DFT results

LiZrZn₂ (Fm3̄m, #225), pressure: 2 GPa by DFT-PBE -> electronic DOS in a window of about ±0.2 eV centered on the Fermi energy 0.438 states/eV per atom, Fermi-surface average of vF 5.539 10⁵ m/s
LuGe₂ (Cmmm, #65), +2% biaxial (100) strain at constant perpendicular cell length by optB86b-vdW -> electronic DOS in a window of about ±0.2 eV centered on the Fermi energy 0.410 states/eV per atom
BAlSb₂ (R3m, #160), +1% biaxial (0001) strain at constant perpendicular cell length by DFT-r2SCAN (remark: doubtful: the average over energy may be far from the value at the Fermi level itself, and can even change the other way) -> electronic DOS in a window of about ±0.2 eV centered on the Fermi energy 0.017 states/eV per atom
CoNiAl (Cm), -1% biaxial strain in the (001) plane by DFT (LDA) -> electronic DOS in a window of about ±0.2 eV centered on the Fermi energy 1.042 states/eV per atom, spin polarization near EF -9.81 %, largest local spin magnetic moment μ_spin 0.292 μB
ordered Si₁.₅Ge₀.₅C (P3m1, #156) by PBE+SOC -> electronic DOS in a window of about ±0.2 eV centered on the Fermi energy 0.255 states/eV per atom
ordered GaAs₀.₂₅Sb₀.₅P₀.₂₅ (Pm, #6), constrained to the In₄AsSb₂P lattice by DFT-PBEsol (remark: doubtful) -> electronic DOS in a window of about ±0.2 eV centered on the Fermi energy 0.079 states/eV per atom
AuCuSn2 (P-3m1), -1.2% uniaxial strain along [0001] by TPSS -> electronic DOS in a window of about ±0.2 eV centered on the Fermi energy 0.315 states/eV per atom, Fermi-surface average of vF 11.61 10⁵ m/s
HfZr₂TaSi₄ (Pmmm, #47), pressure: 4.5 GPa by DFT-PBE -> electronic DOS in a window of about ±0.2 eV centered on the Fermi energy 0.482 states/eV per atom
L12 ScPd₃ by DFT-PBEsol -> electronic DOS in a window of about ±0.2 eV centered on the Fermi energy 0.666 states/eV per atom, Fermi-surface average of vF 3.647 10⁵ m/s
Ti₆BSi₂ (P6̄2m, #189), (0001) plane strained biaxially by +1% by DFT-PBEsol -> electronic DOS in a window of about ±0.2 eV centered on the Fermi energy 0.648 states/eV per atom
niccolite (nickel monoarsenide), (0001) plane strained biaxially by -3% by DFT-r2SCAN -> electronic DOS in a window of about ±0.2 eV centered on the Fermi energy 0.451 states/eV per atom
Pb₂BiPS₆ (C2/m, #12) by DFT-PBE (remark: doubtful: the average over energy may be far from the value at the Fermi level itself, and can even change the other way) -> electronic DOS in a window of about ±0.2 eV centered on the Fermi energy 0.238 states/eV per atom
Ge2Ga2S5 (P-3m1) by MS2 -> electronic DOS in a window of about ±0.2 eV centered on the Fermi energy 0.072 states/eV per atom
Ba₂SbI (P4/mmm, #123), (001) plane strained biaxially by +0.8% by revPBE+D3(BJ) -> electronic DOS in a window of about ±0.2 eV centered on the Fermi energy 0.096 states/eV per atom, strain energy Es 0.999 meV per atom, mean in-plane normal stress in the tension-positive convention 0.504 GPa
Ga3N2As (P3m1), -1% biaxial strain in the (0001) plane by WC -> electronic DOS in a window of about ±0.2 eV centered on the Fermi energy 0.129 states/eV per atom
Cu₂Al₃ (R3̄m, #166) by DFT-PBEsol -> electronic DOS in a window of about ±0.2 eV centered on the Fermi energy 0.319 states/eV per atom, polarization-averaged intraband plasma energy 7.194 eV, unscreened plasma energy in the basal plane 7.828 eV, unscreened plasma frequency along c 5.719 eV, direction-averaged ρλ 9.342 10⁻¹⁶ Ω m², ρλ figure of merit for basal-plane transport 8.139 10⁻¹⁶ Ω m²
B1 yttrium monoarsenide by DFT-PBE -> electronic DOS in a window of about ±0.2 eV centered on the Fermi energy 0.112 states/eV per atom, Voigt–Reuss–Hill shear modulus 51.31 GPa, modulus of elasticity (Hill average) 125.8 GPa, elastic stiffness c11 180.0 GPa, elastic stiffness c12 24.98 GPa, elastic stiffness c44 38.69 GPa
TiSnS (P3m1, #156) by WC -> electronic DOS in a window of about ±0.2 eV centered on the Fermi energy 0.557 states/eV per atom, Fermi-surface average of vF 3.936 10⁵ m/s
ordered Zr₀.₅Ti₀.₅N (P6̄m2, #187), +1.5% biaxial (0001) strain at constant perpendicular cell length by DFT (LDA) -> electronic DOS in a window of about ±0.2 eV centered on the Fermi energy 0.261 states/eV per atom, Fermi-surface average of vF 4.261 10⁵ m/s, strain energy Es 9.398 meV per atom, mean in-plane normal stress in the tension-positive convention 10.02 GPa
carborundum (P6₃/mmc, #194) by DFT-r2SCAN -> electronic DOS in a window of about ±0.2 eV centered on the Fermi energy 0.076 states/eV per atom, ΔE relative to P63mc 860.8 meV per atom
ScTaSbP (P6̄m2, #187), +2.4% axial strain along [11̄00] at fixed cross-section by DFT-PBE -> electronic DOS in a window of about ±0.2 eV centered on the Fermi energy 0.402 states/eV per atom
Ta₂RuFe (P4/mmm, #123), constrained to the V₂RuFe lattice by RPBE -> electronic DOS in a window of about ±0.2 eV centered on the Fermi energy 0.687 states/eV per atom, Fermi-surface average of vF 4.232 10⁵ m/s, spin polarization near EF 41.39 %, largest local spin magnetic moment μ_spin 1.147 μB
Ti₄O₅ (I4/m, #87), pressure: 6 GPa by WC -> electronic DOS in a window of about ±0.2 eV centered on the Fermi energy 0.425 states/eV per atom
RuRh₄Al₅ (P4/m, #83) by DFT-r2SCAN -> electronic DOS in a window of about ±0.2 eV centered on the Fermi energy 0.145 states/eV per atom
Bi₂FeAlO₆ (P4/mmm, #123), pressure: 12 GPa by PBE+U -> electronic DOS in a window of about ±0.2 eV centered on the Fermi energy 0.046 states/eV per atom, spin polarization near EF 31.87 %
ZrNiSi₄ (R3̄m, #166), constrained to the TiNiSi₄ lattice by DFT-r2SCAN -> electronic DOS in a window of about ±0.2 eV centered on the Fermi energy 0.223 states/eV per atom
PdFePt₂Ni₄ (Pmmm, #47) by DFT (LDA) -> electronic DOS in a window of about ±0.2 eV centered on the Fermi energy 1.268 states/eV per atom, spin polarization near EF -32.58 %, largest local spin magnetic moment μ_spin 2.709 μB
Hf2SeTe3 (P3m1), on the lattice of Mo2SeTe3 by r2SCAN+rVV10 -> electronic DOS in a window of about ±0.2 eV centered on the Fermi energy 0.687 states/eV per atom
RuNi (P4/mmm, #123) by MS2 -> electronic DOS in a window of about ±0.2 eV centered on the Fermi energy 1.158 states/eV per atom, Fermi-surface average of vF 4.169 10⁵ m/s
WRuN₂ (Pmm2, #25) by DFT (LDA) -> electronic DOS in a window of about ±0.2 eV centered on the Fermi energy 0.541 states/eV per atom, Fermi-surface average of vF 3.113 10⁵ m/s
ordered Pt₂In₀.₅Ga₀.₅ (P6̄m2, #187), constrained to the Ni₄InGa lattice by DFT (LDA) -> electronic DOS in a window of about ±0.2 eV centered on the Fermi energy 0.252 states/eV per atom
Pb₃Zr₃In₂N₂ (P4̄m2, #115) by DFT-r2SCAN (remark: doubtful) -> electronic DOS in a window of about ±0.2 eV centered on the Fermi energy 0.329 states/eV per atom